Simulation summary

Task: estimate the r2SCAN on HSE06 geometries result for Zn on Al's site next to Zn on Al's site in wurtzite AlN (P63mc) (charge -1, spin 1/2, about Cs symmetry, nucleus: Zn with 4 N at 1.97 to 2.10 Å, part of the defect, 2.1 Å from the atom with the most spin).
Answer: zinc-67 nuclear quadrupole coupling constant (NQCC) 30.8 MHz and Voronoi spin population of the atom 0.051 electrons

Task: estimate the r2SCAN on r2SCAN+rVV10 geometries result for a C atom (bonded to 3 H and Al; one of 2 alike) of intact adsorbed AlMe2Cl on anatase TiO2(001) hydroxylated to 4.7 terminal OH groups/nm² (coverage 0.78 per nm²) (remark: the real surface's full reconstruction is left out; at best metastable, as a reacted form is lower).
Answer: Bader effective charge of carbon in the ground state -0.67 e, Bader charge on C in the core-hole state, including the charge of the hole -1.38 e, screening electrons gained by the adsorbate with the core hole (Bader count, which overstates charge transfer) 0.08 and initial-state C 1s CLS range over like atoms (max − min) 0.11 eV

Q: What does r²SCAN give for the recoil ejection of H2O from the surface of amorphous HfO2 with 6.7 OH per nm², then modified (added HCl: 0.8 per nm²) (kick along the outward normal to the group H2O as a whole, which has 1 O-Hf bond to the surface and whose O lies 0.73 Å below the highest atom, 1.19 nm² cell at 0 K) (remark: a learned potential made the glass; on a coarse k-mesh that may miss the band edges)?
A: The calculated electronic band gap of the surface slab before the recoil impulse is 4.23 eV.

Task: estimate the r²SCAN result for an O atom (bonded to 3 Ga; 2.60 Å from the defect) at an O vacancy holding one H (charge +1; as H on metal; the missing O was bonded to 2 Ga and 1 Zn; nearest metals Ga at 1.7 Å, Zn at 1.8 Å, Ga at 3.0 Å, Zn at 3.3 Å and Ga at 3.5 Å) in amorphous Ga-Zn oxide (Ga:Zn = 2:1) (remark: such values missed their lab check; a learned potential made the glass).
Answer: ¹⁷O C_Q 4.92 MHz and η (EFG) 0.59

Task: estimate the HSE result for V_O defect in the interface region of SiO2 on Si(111) (2.2 Å into the amorphous SiO2 from interface 2, at a site bonded to 2 Si) (remark: one site in one model; shallow levels aren't counted).
Answer: single stable charge state over the full range of E_F in the Si gap 0.00 e

Q: What does GGA-PBEsol give for the band of the rock of CH3 bonded to N (mixed with the rock of CH3 bonded to C; the higher in wavenumber of 2 such; 2 modes per cell) at the reacting site before the step O-H* + (O)2Hf(NEtMe)2* → (O)3Hf(NEtMe)* + HNEtMe (earlier: Hf(NEtMe)4 binds at O-H and loses NEtMe as HNEtMe, then the grafted group loses NEtMe as HNEtMe to another O-H) on amorphous SiO2 with 4.1 OH/nm² (1.5 nm² cell) (remark: not checked against measurements; one small patch, and a learned potential made the glass; rough, from few k-points)?
A: The IR intensity per cell summed over both in-plane directions is 50 km/mol.

Task: estimate the r2SCAN+rVV10 result for a Cl atom (bonded to 2 Ga of the surface) of reacted SiH2Cl2 (split into SiH2 (on O) and 2 × Cl (on Ga)) on adsorbate-free β-Ga2O3(010) (coverage 0.73 per nm²) (remark: the surface is metastable, as it has a lower form; other products may be lower).
Answer: shortest Cl(adsorbate)–Ga(surface) bond length 2.27 angstrom, d_max(Cl–Ga) to the surface 2.45 angstrom and z coordinate relative to the highest non-hydrogen atom of the slab without adsorbate 1.5 angstrom

Q: What does r2SCAN+rVV10//rev-vdW-DF2 give for BH3 adsorbed on Mo(321) precovered with 7.2 Br per nm² (1.11 nm² cell) (remark: the same calculation in rev-vdW-DF2 missed its lab check on clean surfaces)?
A: The adsorption energy ΔE_ads (exothermic negative) is -2.64 eV and the change in adsorbate binding energy from the clean surface (positive = weakened, negative = strengthened) is 0.48 eV.

Q: What does harmonic transition-state theory on rev-vdW-DF2 give for the surface step ZrI4* + SiCl3* → ZrI3* + SiCl3I* at the Si-terminated (021) surface of ZrSi2 (axes c < a < b) (remark: this method missed its lab check on barriers; only an estimate, as no saddle converged)?
A: The log10 of the forward rate coefficient in s⁻¹ per surface site at 200 °C, for unit coverages of the reactants is 3.0, the log10 of the forward rate coefficient in s⁻¹ per surface site at 300 °C, for unit coverages of the reactants is 4.6, the log10 of the forward rate coefficient in s⁻¹ per surface site at 400 °C, for unit coverages of the reactants is 5.7 and the log10 of the reverse rate coefficient in s⁻¹ per surface site at 300 °C, for unit coverages of the reacting species is 12.0.

Q: What does r²SCAN give for an O atom (bonded to 2 In and 1 Ga; 3.74 Å from the defect) at interstitial H (charge -1; as a hydroxyl; nearest metals Ga at 2.5 Å, Ga at 2.5 Å, Ga at 2.7 Å, Ga at 2.9 Å and Zn at 2.9 Å) in a-InGaZnO (In:Ga:Zn = 1:4:1) (remark: not checked against measurements; a learned potential made the glass; metals trap two of the electrons, and in HSE06 such forms are almost never as stable as charge +1; includes a lasting rearrangement of the glass; without the cell's charged background, about 0.2 eV higher per unit of positive charge; with the core hole its sign may differ)?
A: The initial-state O 1s core-level binding energy shift relative to the O average in the defect-free film is -0.82 eV and the defect-induced initial-state shift in the O 1s binding energy of the same atom is -1.22 eV.

Task: estimate the HSE06 ΔSCF on r2SCAN geometries result for Mg on In's site next to S on P's site in zinc-blende InP (F-43m) (charge 0, atom: Mg with 3 P at 2.50 Å and 1 S at 2.53 Å, part of the defect) (remark: such values missed their lab check, which had only other elements; one k-point can split like atoms by about 0.3 eV; the frozen core may make Mg's shifts 10 to 20% too large).
Answer: Mg 2p binding energy minus that of magnesium substituting for indium in charge state -1 0.71 eV

Task: estimate the LAK on r2SCAN geometries result for an O atom (bonded to 2 In, 1 Ga and 1 Zn; 3.67 Å from the defect) at an O vacancy (charge 0; the missing O was bonded to 2 In, 1 Ga and 1 Zn; nearest metals In at 1.7 Å, Ga at 1.8 Å, In at 2.7 Å, Zn at 2.7 Å and Ga at 3.6 Å) in amorphous In-Ga-Zn oxide (In:Ga:Zn = 3:1:2) (remark: such values missed their lab check; a learned potential made the glass).
Answer: ¹⁷O C_Q 3.94 MHz

Task: estimate the HSE06 ΔSCF result for an O atom (bonded to 2 Si at 1.71 to 1.76 Å and 1 Zr at 2.17 Å; 1.5 Å from the defect's centre; 0.7 Å into the amorphous SiO2 from the interface) at an O vacancy (charge +2; 0.3 Å into the amorphous ZrO2 from the interface) in a stack of non-crystalline ZrO2 layer over a non-crystalline SiO2 underlayer (remark: atoms' shifts narrowly missed their lab check; one small model of the interface; includes a wider rearrangement of the stack; atoms move off their sites; includes this model's interface dipole).
Answer: O 1s core-electron binding energy shift (ΔCEBE), zeroed at the interior average of the amorphous ZrO2 film without the defect 3.73 eV

Q: What does r2SCAN+rVV10 on rescaled r2SCAN geometries give for the P–vacancy complex in Ti (titanium) (P6_3/mmc) (P next to 12 Ti) (remark: not checked against measurements)?
A: The vacancy trapping energy of interstitial phosphorus neglecting zero-point energy (positive when trapping is favorable) is 3.15 eV and the P–vacancy binding energy (relative to interstitial P, positive for attraction, with r2SCAN ZPE correction) is 3.18 eV.

Q: What does HSE06 on r2SCAN geometries give for the nearest metal to an H on metal at an O vacancy holding two H (charge 0) in a-InGaZnO (In:Ga:Zn = 5:1:6) (remark: such values missed their lab check; a learned potential made the glass; some sites include a lasting rearrangement of the glass)?
A: The mean absolute ⁶⁷Zn quadrupolar coupling constant C_Q over 6 sites where that atom is Zn is 18.7 MHz, the lowest absolute value of C_Q(⁶⁷Zn) across 6 Zn-occupied sites is 5.6 MHz, the unsigned ⁶⁷Zn QCC (C_Q), max. over 6 Zn sites is 33.7 MHz, the variability (1 SD) in the magnitude of the ⁶⁷Zn QCC (C_Q) across 6 Zn-occupied sites is 9.6 MHz, the magnitude of the ⁶⁷Zn quadrupole coupling constant C_Q (e²qQ/h), mean of 3 sites bonded to 3 O and 1 H is 21.0 MHz and the magnitude of the ⁶⁷Zn quadrupole coupling constant C_Q (e²qQ/h), mean of 3 sites bonded to 4 O and 1 H is 16.3 MHz.

Task: estimate the r2SCAN on HSE06 geometries result for Zr on Y's site next to a vacancy of O in cubic Y2O3 (Ia-3) (charge 0, spin 1/2, on the Y site with 6 O at a mean 2.28 Å, about C1 symmetry, nucleus: O with 1 Zr at 2.09 Å and 3 Y at 2.28 to 2.34 Å, 2.09 Å from the atom with the most spin).
Answer: ¹⁷O NQCC -0.82 MHz and Voronoi spin population of the atom 0.043 electrons

Task: estimate the harmonic transition-state theory on RPBE//rev-vdW-DF2 result for CH2CNH* → CH2CN* + H* on the Ni/Si-terminated NiSi(010) surface (lattice parameters b < a < c).
Answer: log10 of the rate constant of the forward reaction in s⁻¹ at 200 °C 0.2, log10 of the rate constant of the forward reaction in s⁻¹ at 300 °C 2.4, log10 of the rate constant of the forward reaction in s⁻¹ at 400 °C 4.0, log10 of the reverse rate coefficient in s⁻¹ per surface site at 300 °C, for unit coverages of the reacting species 5.4 and log10 of the reactive sticking coefficient at 300 °C -0.3

Q: What does LAK on r2SCAN geometries give for an O atom (bonded to 1 In and 3 Zn; 2.78 Å from the defect) at an O vacancy with one H 4.6 Å away (charge -1; as H on metal; the missing O was bonded to 3 In and 1 Zn; the metals nearest to the vacant site are In at 1.7 Å, In at 2.3 Å, In at 2.5 Å, In at 2.5 Å and Zn at 3.5 Å) in amorphous In-Zn mixed oxide with a molar In-to-Zn ratio of 1:1 (remark: such values missed their lab check; a learned potential made the glass; it may ionize in a larger cell; metals trap two of the electrons, and in HSE06 such forms are almost never as stable as charge +1)?
A: The ¹⁷O C_Q is -1.63 MHz.

Task: estimate the HSE result for a strontium-on-niobium substitution in trigonal lithium metaniobate.
Answer: nearest-neighbour Sr–O distance, charge state -3 2.28 angstrom and Δr(Sr) from the lattice site, q = -3 0.08 angstrom

Task: estimate the r2SCAN+rVV10 result for Ti single adatom on graphene, 1.5% biaxial stretch (remark: this method missed its lab check on metal adatoms).
Answer: atomic adsorption energy with respect to the isolated atom (negative means binding) -1.631 eV

Q: What does optB88-vdW//rev-vdW-DF2 give for the reaction Cu(P(CH3)3)Cp(g) + 5/18 Al(C2H5)3(g) → Cu(s) + 5/18 Al(C2H5)2Cp(g) + 5/6 CpH(g) + P(CH3)3(g) (remark: this method missed its lab check, putting depositions too far uphill)?
A: The ΔE_rxn (electronic) is -0.21 eV, the thermodynamic driving force as ΔG of reaction at 200 °C, each gas at 1 bar is -0.74 eV, the thermodynamic driving force as ΔG of reaction at 300 °C, each gas at 1 bar is -0.84 eV and the thermodynamic driving force as ΔG of reaction at 400 °C, each gas at 1 bar is -0.93 eV.

Q: What does B3LYP-D4/C-PCM give for the first transition state in the aqueous cleavage of the Si-C bond of Si(OH)F2-CH2SiH3 (a cluster model of SiC or SiCO) by F⁻ with NH4⁺ (3 further explicit waters, etchant at 1 mol/L, its parts already together, associative path; at this point: Si-F forms)?
A: The Si(central)–C(leaving) bond length is 1.841 angstrom, the imaginary frequency magnitude is 131 cm^-1, the bond-forming Si–F distance is 2.363 angstrom and the angle between the forming bond and the leaving-group bond is 84 °.

Task: estimate the r²SCAN result for an H atom (neighbours Zn at 1.61 Å (which has 3 O), Ga at 1.79 Å (4 O); nearest O at 2.38 and 2.39 Å) at an O vacancy holding two H (charge 0; as two H on metals; the missing O was bonded to 1 Ga and 3 Zn; nearest metals Zn at 1.7 Å, Zn at 2.0 Å, Ga at 2.3 Å, Zn at 2.9 Å and Ga at 3.2 Å) in a-InGaZnO (In:Ga:Zn = 1:3:2) (remark: such values missed their lab check, which had only other elements; a learned potential made the glass).
Answer: C_Q(²H) 0.056 MHz and η (EFG) 0.49

Task: estimate the r2SCAN+rVV10 result for the reaction AsH2C(CH3)3(g) → AsHC(CH3)3* + H* (dissociative adsorption; AsHC(CH3)3 goes to the Al atom and H to the Sb atom) at two bonded surface atoms (bare Al and bare Sb) on clean AlSb (110) (1.61 nm² cell).
Answer: R(As-Al) in the transition-state geometry, new bond 2.48 angstrom, R(H-Sb) in the transition-state geometry, new bond 1.90 angstrom, R(As-H) in the transition-state geometry, bond broken 1.97 angstrom and lower bound on ν‡ (imaginary mode, absolute value) 583 cm^-1

Q: What does HSE06 on r2SCAN geometries give for an O atom (bonded to 2 In and 2 Ga; 3.23 Å from the defect) at interstitial H (charge -1; as H on metal; nearest metals Ga at 1.7 Å, In at 1.9 Å, Ga at 3.0 Å, In at 3.2 Å and In at 3.4 Å) in amorphous In-Ga mixed oxide with a molar In-to-Ga ratio of 2:1 (remark: such values missed their lab check; a learned potential made the glass; the structure isn't a minimum in HSE06; usually not the lowest form at this charge)?
A: The ¹⁷O C_Q is -2.48 MHz.

Task: estimate the HSE result for the Cl_O defect in a-Ga-Zn-O (Ga/Zn = 5/1) (mean over sites) (remark: a learned potential made the glass; not checked against measurements).
Answer: O vacancy filling energy relative to ½Cl2 (q = 0 empty, q = +1 filled, E_F at the CBM, negative if exothermic) -0.38 eV

Task: estimate the r²SCAN result for an O atom (bonded to 2 In and 1 Zn; to 2 In and 2 Zn without the defect; 2.70 Å from the defect) at an O vacancy (charge 0; the missing O was bonded to 1 In, 1 Ga and 2 Zn; nearest metals Ga at 1.7 Å, Zn at 2.0 Å, In at 2.4 Å, Zn at 2.5 Å and Ga at 3.2 Å) in a-InGaZnO (In:Ga:Zn = 3:2:1) (remark: not checked against measurements; a learned potential made the glass; with the core hole its sign may differ).
Answer: initial-state O 1s core-level binding energy shift relative to the O average in the defect-free film -0.27 eV and defect-induced initial-state shift in the O 1s binding energy of the same atom -0.14 eV

Task: estimate the HSE result for an indium-on-gallium substitution neighboring a lithium-on-gallium substitution in GaN (gallium mononitride) (charge -1, spin 1/2, about Cs symmetry, nucleus: N with 2 Ga at 1.88 Å, 1 Li at 1.95 Å and 1 In at 2.08 Å, 3.24 Å from the atom with the most spin).
Answer: ¹⁴N A-tensor eigenvalue of smallest magnitude 2.53 MHz, ¹⁴N principal hyperfine coupling constant (middle by magnitude) 2.54 MHz, largest-magnitude principal value of the ¹⁴N hyperfine tensor 9.75 MHz and core contribution to A_iso(¹⁴N) -2.30 MHz

Task: estimate the RPBE//rev-vdW-DF2 result for the reaction Ni(iPr-amd)2* → Ni(iPr-amd)* + iPr-amd* on Al/Ni-terminated NiAl(110) precovered with 1.8 CH3CH(CH2)CH3 per nm² (1.64 nm² cell, iPr-amd: N,N'-diisopropylacetamidinate) (remark: the barrier may be far too high, as the path may not begin at the reactant's lowest pose; the surface itself rearranges; the layer rearranges into a higher form than its reference, and a lower one may exist; any barrier to entering the layer is left out).
Answer: E_TS − E(gas-phase reactant) 3.77 eV

Task: estimate the r2SCAN on r2SCAN+rVV10 geometries result for an M-phase (P21/c) Hf0.5Zr0.5O2 (001) film with 6 layers of metal ions and vacuum on both sides (Hf and Zr in alternate planes, 2×1 cell, bare, doped with 1 Ca for Hf and 1 O vacancy per 53 Å² cell, dopants in the second cation layer at the face with the lower vacuum level before doping) (remark: the same calculation in r2SCAN+rVV10 missed its lab check).
Answer: E_seg(Ca) vs. slab center, negative means segregation is favored -0.480 eV per Ca

Q: What does r²SCAN give for P42/nmc tetragonal HfO2 containing 9.38% lanthanum and 9.38% phosphorus on the metal sites (stress-free, one quasi-random Hf26La3P3O64 cell) (remark: the same calculation in r2SCAN+rVV10 missed its lab check; the tetragonal cell is distorted, and is tetragonal only on average)?
A: The relative energy with respect to the monoclinic phase is -90.8 meV per formula unit.

Task: estimate the HSE06 on r2SCAN geometries result for an O atom (bonded to 1 In and 2 Ga at 1.87 to 2.12 Å) in amorphous In-Ga mixed oxide with a molar In-to-Ga ratio of 1:2 (defect-free, quenched sample 3) (remark: such values missed their lab check; a learned potential made the glass).
Answer: ¹⁷O C_Q 6.27 MHz